Simulation summary

| compound | symmetry | system | theory | remark | result |
|---|---|---|---|---|---|
| reaction Si2H6* + F* → SiH3SiH2* + HF* on Si-terminated PtSi(011) (axes b < a < c) precovered with 5.1 F per nm² | - | slab cell with a surface area of 1.58 nm² | rev-vdW-DF2 | this method missed its lab check on clean surfaces' barriers; it may split as it lands; the surface itself rearranges; only an estimate, as no saddle converged | energy barrier measured from the isolated adsorbed reactants 1.71 eV |
| CH3N(CH3)CHCH2 on Al-terminated Ni2Al3(10-11) | - | - | detailed balance with unit sticking on optB88-vdW//rev-vdW-DF2 | the same calculation in rev-vdW-DF2 missed its lab check on binding energies | base-10 logarithm of the desorption rate constant in s⁻¹ at 200 °C -4.8; base-10 logarithm of the desorption rate constant in s⁻¹ at 300 °C -0.6; base-10 logarithm of the desorption rate constant in s⁻¹ at 400 °C 2.3 |
| β-Si3N4(0001) with 6.0 NH2 and 6.0 NH per nm² | - | reaction N-H* + N-Mg(C5H5)* → (N)2Mg* + CpH (later ligand exchange; following N-H* + MgCp2 → N-Mg(C5H5)* + CpH; the grafted Mg is bonded to one N and two NH2 of the surface), 1.50 nm² cell | transition-state theory on rev-vdW-DF2//r²SCAN+rVV10 | r2SCAN+rVV10 missed its lab check on barriers; the products lie above the transition state | decimal log of the per-second rate constant for surmounting the reaction barrier at 100 °C -4.5; decimal log of the per-second rate constant for surmounting the reaction barrier at 200 °C -0.8; decimal log of the per-second rate constant for surmounting the reaction barrier at 300 °C 1.6; decimal log of the per-second rate constant for surmounting the reaction barrier at 400 °C 3.3 |
| the reaction CH3OH* → CH2OH* + H* on Ru(10-15) precovered with 1.2 dmpd per nm² | - | 1.69 nm² cell, dmpd: 2,4-dimethylpentadienyl | RPBE//rev-vdW-DF2 | not checked against measurements | reaction energy with each species adsorbed separately -0.24 eV |
| MFM capacitor at V = 0 (film: Pca21 ZrO2 (001), both electrodes: Ru (0001)) | - | 8 cation planes thick, hcp Ru strained to fit the film, abrupt single-domain model, polarization counted from cubic fluorite, polarized from bottom to top, with one O moved from the film's outermost layer into the electrode at the bottom interface, one per 80 Å², neutral cell, planes counted from the interface that the polarization points away from | r²SCAN+rVV10 | not checked against measurements; the electrode is strained by up to 5.5% | layer-resolved defect-induced band shift vs. EF (cation layer 1) -0.07 eV; layer-resolved defect-induced band shift vs. EF (cation layer 2) -0.13 eV; layer-resolved defect-induced band shift vs. EF (cation layer 3) -0.13 eV; layer-resolved defect-induced band shift vs. EF (cation layer 4) -0.10 eV; layer-resolved defect-induced band shift vs. EF (cation layer 5) -0.08 eV; layer-resolved defect-induced band shift vs. EF (cation layer 6) -0.05 eV |
| amorphous In-Ga-Zn-O (In:Ga:Zn = 2:1:1) | - | In atom (neighbours O at 2.08, 2.18, 2.21, 2.28 and 2.31 Å; H at 2.02 Å; nearest metal Zn at 2.96 Å; 2.02 Å from the defect) at an O vacancy with one H 2.0 Å away (charge 0; as H on metal; the missing O was bonded to 2 In and 2 Zn; the metals nearest to the vacant site are In at 2.1 Å, In at 2.2 Å, Zn at 2.2 Å, Zn at 2.4 Å and Zn at 3.4 Å) | LAK on r²SCAN geometries | not checked against measurements; a learned potential made the glass; it may ionize in a larger cell; the isotropic part lacks core polarization; this form is never the stable one in HSE06 | isotropic hyperfine constant A_iso of ¹¹⁵In 228 MHz; ¹¹⁵In hyperfine interaction along the principal axis of weakest coupling 218 MHz; principal hyperfine parameter Aii of ¹¹⁵In (second largest in magnitude) 218 MHz; largest-magnitude eigenvalue of the In-115 hyperfine matrix 248 MHz |
| hexagonal La2O3 | P-3m1 | Si on La's site next to interstitial H, charge +1, spin 1/2, about C1 symmetry, nucleus: La with 7 O at 2.33 to 2.80 Å and 1 H at 2.79 Å, with the most spin | HSE06 | hardly checked against measurements for such a metal; this charge is never the stable one; probably depends on the cell's size; the orbital term is left out, and may be large; the isotropic part lacks core polarization | A_iso(¹³⁹La) 62.6 MHz; lanthanum-139 axial hyperfine parameter b (with A∥ = a + 2b) 12.5 MHz |
| bare zinc-blende ZnS(110) | - | etch step *Zn + *SH + HCl(g) → *Zn-Cl + H2S(g) (HCl turning SH into H2S; once the site has reacted with 1 HCl), 1.22 nm² cell | r²SCAN+rVV10 | not checked against measurements; a barrierless path may exist; the product is barely a minimum | ETS − E_products(ads) 0.01 eV |